Simulation summary

compound	symmetry	theory	elastic constant C44 [GPa]	Poisson's ratio (Hill average)	longitudinal speed of sound in a polycrystal [km/s]	transverse speed of sound in a polycrystal [km/s]	elastic Debye temperature [K]
rhombohedral Li2NbSe6Ta	R-3	PET-OMAD-S (machine-learned potential)	41.72	0.205	3.880	2.365	282.9